Simulation summary

Crystal & Space group & Functional & Result \\
\hline
orthorhombic Pt$_{3}$Pd$_{4}$V & Pmmn, #59 & r2SCAN & absolute local spin moment on V including SOC 0.91 μ_B \\
tetragonal IrFe$_{2}$W & I$\bar{4}$m2, #119 & r2SCAN & absolute local spin moment on W including SOC 0.45 μ_B; net spin moment μ$_{S}$ from a spin-orbit calculation 4.36 μB per formula unit \\
tetragonal Au$_{3}$Fe & P4/mmm, #123 & r2SCAN & absolute local spin moment on Fe including SOC 3.28 μ_B \\
ScPaVO6 & C2 & r2SCAN & absolute local spin moment on V including SOC 0.75 μ_B; net spin moment μ$_{S}$ from a spin-orbit calculation 1.00 μB per formula unit \\
monoclinic UCs$_{4}$Br$_{7}$ & C2/m, #12 & r²SCAN+U & absolute local spin moment on U including SOC 2.66 μ_B; net spin moment μ$_{S}$ from a spin-orbit calculation 2.90 μB per formula unit \\
triclinic Pu$_{2}$CuAgO$_{8}$ & P$\bar{1}$, #2 & r2SCAN & absolute local spin moment on Ag including SOC 0.32 μ_B; absolute local spin moment on Cu including SOC 0.60 μ_B; absolute local spin moment on Pu including SOC 1.68 μ_B \\
monoclinic In$_{2}$PtBa$_{6}$ & P2$_{1}$/c, #14 & r2SCAN & absolute local spin moment on In including SOC 0.32 μ_B; net spin moment μ$_{S}$ from a spin-orbit calculation 2.04 μB per formula unit \\
monoclinic VHfSe$_{4}$ & C2/m, #12 & r²SCAN+rVV10 & absolute local spin moment on V including SOC 1.40 μ_B; net spin moment μ$_{S}$ from a spin-orbit calculation 1.16 μB per formula unit \\
monoclinic PaNi$_{2}$Cs$_{2}$S$_{4}$ & C2/m, #12 & r2SCAN & absolute local spin moment on Ni including SOC 0.34 μ_B \\
monoclinic W$_{3}$RuTl$_{2}$O$_{12}$ & C2/m, #12 & r2SCAN & absolute local spin moment on Ru including SOC 1.10 μ_B \\
KCuPu2Cl8 & P-1 & r²SCAN+rVV10 & absolute local spin moment on Pu including SOC 4.58 μ_B; net spin moment μ$_{S}$ from a spin-orbit calculation 9.71 μB per formula unit \\
Am1 Ge1 O8 P2 & C2/m & r2SCAN & absolute local spin moment on Am including SOC 6.27 μ_B; net spin moment μ$_{S}$ from a spin-orbit calculation 6.85 μB per formula unit \\
monoclinic PtMgCa$_{2}$O$_{6}$ & C2/m, #12 & r2SCAN & absolute local spin moment on Pt including SOC 0.36 μ_B; absolute local spin moment on O including SOC 0.12 μ_B; net spin moment μ$_{S}$ from a spin-orbit calculation 1.24 μB per formula unit \\
hexagonal PaHI$_{2}$ & P6$_{3}$/mmc, #194 & r²SCAN+rVV10 & absolute local spin moment on Pa including SOC 1.10 μ_B \\
VFe2Ir & P4/mmm & r2SCAN & absolute local spin moment on V including SOC 1.62 μ_B; absolute local spin moment on Fe including SOC 2.70 μ_B; absolute local spin moment on Ir including SOC 0.32 μ_B; net spin moment μ$_{S}$ from a spin-orbit calculation 3.67 μB per formula unit \\
monoclinic MnPb$_{2}$KBr$_{8}$ & P2/m, #10 & r²SCAN+U+rVV10 & absolute local spin moment on Mn including SOC 4.34 μ_B \\
trigonal Fe$_{8}$TaSc$_{3}$ & P3m1, #156 & r2SCAN & absolute local spin moment on Sc including SOC 0.63 μ_B; absolute local spin moment on Ta including SOC 0.93 μ_B; absolute local spin moment on Fe including SOC 2.49 μ_B; net spin moment μ$_{S}$ from a spin-orbit calculation 14.28 μB per formula unit \\
monoclinic Re$_{2}$CuBa$_{4}$O$_{12}$ & C2/m, #12 & r²SCAN+U & absolute local spin moment on Cu including SOC 0.73 μ_B; net spin moment μ$_{S}$ from a spin-orbit calculation 1.00 μB per formula unit \\
tetragonal SnFe$_{13}$La$_{6}$ & I4/mcm, #140 & r2SCAN & absolute local spin moment on La including SOC 0.30 μ_B \\
rhombohedral Cr$_{3}$GaZn$_{2}$Te$_{8}$ & R$\bar{3}$m, #166 & r²SCAN+rVV10 & absolute local spin moment on Cr including SOC 3.12 μ_B \\
monoclinic Sn$_{2}$CoHf$_{2}$ & C2/m, #12 & r2SCAN & absolute local spin moment on Co including SOC 1.01 μ_B \\
orthorhombic WAl$_{2}$MnO$_{8}$ & Cmmm, #65 & r²SCAN+U & absolute local spin moment on Mn including SOC 2.57 μ_B \\
orthorhombic Sn$_{4}$CuFeSr$_{2}$ & Amm2, #38 & r2SCAN & absolute local spin moment on Fe including SOC 2.77 μ_B \\
monoclinic Pt$_{2}$NiRb$_{2}$O$_{6}$ & C2/m, #12 & r²SCAN+U & absolute local spin moment on Ni including SOC 1.69 μ_B; net spin moment μ$_{S}$ from a spin-orbit calculation 2.00 μB per formula unit \\